| crystal | system | method | remark | log10 of the pre-exponential factor for the reaction from the adsorbed state in s⁻¹ at 250 °C | log10 k_fwd (k_fwd in s⁻¹, adsorbed reactant) at 250 °C |
|---|---|---|---|---|---|
| clean W(110) surface | reaction [C2H5S]* + HfCl4 → Cl* + [C2H5S]HfCl3* at a full inhibitor layer of diethyl sulfide (bound by Et2S → C2H5S* + C2H5*; 2.7 per nm²), 10 Pa gas pressure, 1.48 nm² cell | transition-state theory on r²SCAN+rVV10 | not checked against measurements; an unconfirmed saddle; with estimated vibrations | 11.8 | 12.7 |
| amorphous Si3N4 with 4.3 NH2 and 4.3 NH per nm² | reaction [C2H3O2]* + Ru(tmm)(CO)3 → [C2H3O2]Ru(tmm)(CO)2* + CO (Ru(tmm)(CO)3 = tricarbonyl(trimethylenemethane)ruthenium) at a full inhibitor layer of acetic acid (bound by AcOH + NH2* → C2H3O2* + NH3; 4.3 per nm²), less one molecule per cell,, 1.16 nm² cell, gas at 10 Pa | transition-state theory on r²SCAN+rVV10 | not checked against measurements; an unconfirmed saddle; its edge-sharing tetrahedra may be unusually reactive; one patch of a glass that a learned potential made; the slab has a lower form; with estimated vibrations | 13.5 | -3.3 |
| bare Cu(111) | reaction [C5H4N]* + HfCp(NMe2)3 → NMe2* + [C5H4N]Hf(C5H5)(NMe2)2* (HfCp(NMe2)3 = (cyclopentadienyl)tris(dimethylamido)hafnium) at a full inhibitor layer of pyridine (bound by pyridine → C5H4N* + ½ H2; 4.7 per nm²), less one molecule per cell,, 1.48 nm² cell, gas at 10 Pa | transition-state theory on r²SCAN+rVV10 | not checked against measurements; a surface atom is drawn up, over an unknown barrier; from a constrained structure, not a true saddle; with estimated vibrations | 12.7 | -20.1 |
| bare Ru(0001) | reaction [C4H9S]* + Hf(MeCp)2Me(OMe) → Me* + [C4H9S]Hf(MeCp)2(OMe) (Hf(MeCp)2Me(OMe) = methoxo(methyl)bis(methylcyclopentadienyl)hafnium) at a full inhibitor layer of butanethiol (bound by BuSH → C4H9S* + ½ H2; 5.7 per nm²), 1.57 nm² cell, gas at 10 Pa | transition-state theory on r²SCAN+rVV10 | not checked against measurements; an inhibitor lifts off the surface, over an unknown barrier; from a constrained structure, not a true saddle; with estimated vibrations | 10.5 | -53.7 |